DFT results

Crystal	Space group	Case	Method	Remark	Result	lab value
ordered Si<sub>0.5</sub>Sn<sub>0.5</sub>	R-3m, No. 166	+2% biaxial strain in the (11-20) plane	DFT (PBEsol)	without LO-TO splitting	highest zone-center phonon frequency 420 cm-1	-
SrPbIr<sub>2</sub>O<sub>6</sub>	Pmn2<sub>1</sub>, No. 31	-	SevenNet-l3i5 (machine-learned potential)	-	bulk modulus 174 GPa	-
Pt<sub>2</sub>Ni<sub>2</sub>SiGe<sub>3</sub>	Pm, No. 6	-1.5% biaxial strain in the (010) plane	DFT (r2SCAN)	-	longest distance from Si to its first shell of neighbours 2.888 Å; strain normal to the (010) plane 1.821 %	-
fcc gold	-	-	DFT (PBEsol)	-	density 18.94 g/cm³; mean distance to the nearest neighbour 2.901 Å; lattice constant a 4.103 Å; mean distance from the Au site to its 12 nearest neighbours 2.901 Å	density = 19.3 g/cm³ (pure), a = 4.078 Å (fcc, 298 K)
In3Ga2P3As2	Imm2	+0.5% biaxial strain in the (001) plane	SevenNet-l3i5 (machine-learned potential)	-	energy relative to the unstrained cell 0.401 meV/atom; mean in-plane stress, positive in tension 0.505 GPa	-
GeYSbS4	I-4m2	at 2 GPa	DFT-LDA	-	volume 21.4 Å³/atom	-
double perovskite barium iron molybdate	-	at 6 GPa	DFT (PBE)	-	calculated band gap 0.00 eV	-
B2 osmium monosilicide	-	+3% shear strain between [110] and [001]	DFT (PBEsol)	-	lowest optical phonon at the zone centre (negative if imaginary) 211.3 cm⁻¹	-
ordered Zr<sub>0.75</sub>Ti<sub>0.25</sub>S<sub>2</sub>	Pmm2, No. 25	-	DFT-LDA	-	hole mass (harmonic mean over directions) 0.385 m_e	-
InAlAsSb	P-4m2, No. 115	-	MACE-MPA-0 (machine-learned potential)	-	volume 29.4 Å³/atom	-
Hg3ZnSSe3	R3m	-	DFT (PBE)	-	formation energy -0.32 eV/atom	-
GeY2Sb2Te7	P3m1	on the lattice of GeBi2Sb2Te7	rev-vdW-DF2	-	hole mass (harmonic mean over directions) 0.404 m_e	-
Li<sub>7</sub>AgO<sub>4</sub>	P-43m, No. 215	on the lattice of NaLi7O4	DFT (PBE)	-	lowest optical phonon at the zone centre (negative if imaginary) -61.10 cm⁻¹; mean electronic relative permittivity 3.562; long-wavelength refractive index (mean over directions) 1.887; birefringence (extraordinary less ordinary index) 0.000	-
K2CuAs	Cmcm	-2.25% biaxial strain in the (001) plane	PET-OMAD-S (machine-learned potential)	-	lowest optical phonon at the zone centre (negative if imaginary) 49.55 cm⁻¹	-
Tl3AsS3	R3m	-1% biaxial strain in the (11-20) plane	DFT (PBEsol)	doubtful	mean electronic relative permittivity 11.68; long-wavelength refractive index (mean over directions) 3.417	-
Mg<sub>4</sub>GeSiO<sub>8</sub>	P3m1, No. 156	-	WC	-	mean electron effective mass 0.41 m_e	-
In3GaAs2Sb2	P-4m2	+0.75% biaxial strain in the (001) plane	PET-OMAD-S (machine-learned potential)	-	energy relative to the unstrained cell 0.674 meV/atom; mean in-plane stress, positive in tension 0.481 GPa	-
V2O5	I4/mmm	-	DFT (PBEsol)	-	density of states within about 0.2 eV of the Fermi level 0.302 states/eV per atom	-
WMoO<sub>2</sub>S<sub>2</sub>	P-6m2, No. 187	-	PBE+D3(BJ)	-	bulk modulus 79 GPa	-
YGaN<sub>2</sub>	P3m1, No. 156	-	r²SCAN+rVV10	doubtful	hole mass (harmonic mean over directions) 3.193 m_e	-
ordered GeS<sub>0.75</sub>Se<sub>0.25</sub>	R-3m, No. 166	-	DFT (PBEsol)	-	volume 19.6 Å³/atom	-
ZrSnS<sub>2</sub>Se<sub>2</sub>	Cm, No. 8	-	DFT-LDA	-	density of states within about 0.2 eV of the Fermi level 0.215 states/eV per atom	-
Mo3Os	Pm-3n	on the lattice of Nb3Os	DFT-LDA	-	calculated band gap 0.00 eV	unstrained Mo3Os (A15, Pm-3n): band gap = 0 eV (a metal, no gap)
ordered Mg<sub>0.75</sub>Zn<sub>0.25</sub>O	P4/mmm, No. 123	-	DFT (PBEsol)	-	density 4.445 g/cm³; mean distance to the nearest neighbour 2.102 Å; lattice constant a 2.991 Å; lattice constant c 8.447 Å; shortest distance from Zn to another atom 2.115 Å	-
zirconium dioxide	P4<sub>2</sub>/nmc, No. 137	-	SevenNet-l3i5 (machine-learned potential)	-	elastic constant C44 6.85 GPa; Poisson's ratio (Hill average) 0.376; longitudinal speed of sound in a polycrystal 6.096 km/s; transverse speed of sound in a polycrystal 2.719 km/s; elastic Debye temperature 401.8 K	Poisson's ratio = 0.31 (tetragonal, TZP ceramic); ZrO2 (phase not stated): longitudinal speed of sound = 7020 m/s (ceramic, sample density 5.70 g/cm3), transverse speed of sound = 3660 m/s (ceramic, sample density 5.70 g/cm3)
AgAlSeS	I2<sub>1</sub>2<sub>1</sub>2<sub>1</sub>, No. 24	-	DFT (PBEsol)	-	volume 22.3 Å³/atom	-
pre-perovskite PbTiO3	I4/m	+0.75% biaxial strain in the (001) plane	DFT (PBE)	-	hole mass (harmonic mean over directions) 1.225 m_e; energy relative to the unstrained cell 0.197 meV/atom; mean in-plane stress, positive in tension 0.553 GPa	-
LiAgClBr	P4/mmm, No. 123	-	DFT (PBE)	-	volume 21.9 Å³/atom	-
Sb<sub>2</sub>SeTe<sub>2</sub>	-	2D sheet, +2.25% biaxial strain in its plane	DFT (r2SCAN)	doubtful	electron affinity 4.89 eV	-
TlLiOS	P4/nmm	-	vdW-DF-cx	-	formation energy -0.73 eV/atom	-
I2O5	P21/c	+1.5% biaxial strain in the (010) plane	HSE06@PBE	-	calculated smallest direct gap 4.122 eV	-
cubic LaAlO3	Pm-3m	-	DFT-LDA	doubtful: it includes the strain energy of another functional's geometry	energy relative to the Cmcm structure -107.1 meV/atom	-